Calculations on Mg5Sn3Ge2P10 (Pna21) with HSE06, with r²SCAN's spin-orbit correction yield a calculated band gap E_g in the photovoltaic cell of 2.15 eV.

Calculations on Au4Cu2La (P21/c) with r2SCAN yield a V/N of 18 Å3/atom.

Calculations on kagome SnCo with r2SCAN yield a ρ of 8.62 g cm⁻³, a cohesive energy of 3.94 eV atom⁻¹ and a density of states at the Fermi level of 0.507 per eV per atom.

Calculations on Ni4SrSi (Cmcm) with r2SCAN yield a total magnetic moment per atom of 0.0 μB per atom.

Calculations on ZrPb3O5 (P21/c) with r²SCAN+rVV10 yield an E_form of -2.1 eV atom⁻¹.

With r²SCAN+U, we obtain for PdNiF4 (P2/c) a total magnetic moment per atom of 0.0 μB per atom.

With r²SCAN+rVV10, we obtain for Ga2Zn2MnP4 (Pbcm) a V/N of 19 Å3/atom.

Calculations on barium iodate (P-3) with HSE06 yield a calculated E_g of 5.4 eV.

With r²SCAN+rVV10, we obtain for SnHfCuO5 (P1) a maximum local magnetic moment of 0.61 μB, a spontaneous magnetization of 0.00 T and an energetic preference for ferromagnetism over the lowest-lying alternative ordering of -68 meV per magnetic atom.

With r2SCAN, we obtain for Sc2SiBr2 (P-3m1) a total magnetic moment per atom of 0.0 μB per atom.

With HSE06+TS (on r²SCAN+rVV10's structures), we obtain for Bi2Sb2TeSe5 (P21/m) (scheme: MBD-FI, parts: layers) a HSE06+TS exfoliation energy of 12.8 meV Å⁻².

With r2SCAN, we obtain for CuLu3O5 (P63/mcm) a calculated E_g of 0.9 eV.

With PBEsol+DMFT at 600 K with a fixed double counting, we obtain for Fe11Mo3Ti5 (P-6m2) (double counting: fixed, bands: pbesol, kelvin: 600) a proportion of states on the magnetic ions at the poorer edge of the DMFT band gap, defined as 0 if the gap is absent or set by a broad band of 0.00 %.

Calculations on Mg2BO4H (P21) with r²SCAN+rVV10 yield a ρ of 2.15 g cm⁻³, an energy above the convex hull of competing phases of 90 meV per atom and a cohesive energy of 5.48 eV atom⁻¹.

Calculations on WNF (Cm) with r2SCAN yield an E_form of -1.4 eV atom⁻¹.

With r²SCAN+U, we obtain for MnYF6 (C2/c) (remark: the magnetic order is undecided) a total magnetic moment per atom of 0.0 μB per atom.

Calculations on MnTa4C3 (P63/mmc) (no spin) with r2SCAN yield a ρ of 13.90 g cm⁻³, a cohesive energy of 7.65 eV atom⁻¹ and a density of states at the Fermi level of 0.497 per eV per atom.

Calculations on WGa2N4 (P4122) with r2SCAN yield a total magnetic moment per atom of 0.0 μB per atom.

Calculations on Ba2NiAlN3 (Pca21) with r²SCAN+rVV10 yield an E_form of -0.9 eV atom⁻¹.

With r²SCAN+rVV10, we obtain for Sc2Ni2Te5 (C2/m) (remark: the magnetic order is undecided) a total magnetic moment per atom of 0.0 μB per atom.

Calculations on NiBTe3 (Pnnm) with r²SCAN+rVV10 yield a V/N of 22 Å3/atom.

With r²SCAN+rVV10, we obtain for Y3CaNa3Te7 (R3m) a mass of tellurium liberated in step 1 relative to initial sample mass of 15.1 %.

With r2SCAN, we obtain for GaIr2OsMn4 (I4/mmm) a maximum local magnetic moment of 3.52 μB, a spontaneous magnetization of 0.00 T, a spin polarization ratio at the Fermi energy (absolute value) of 0.00 % and an energetic preference for ferromagnetism over the lowest-lying alternative ordering of -166 meV per magnetic atom.

With r2SCAN, we obtain for Fe10Ge3Si3 (P-62m) a maximum local magnetic moment of 2.73 μB, a spontaneous magnetization of 1.26 T, a spin polarization ratio at the Fermi energy (absolute value) of 45 % and an energetic preference for ferromagnetism over the lowest-lying alternative ordering of 22 meV per magnetic atom.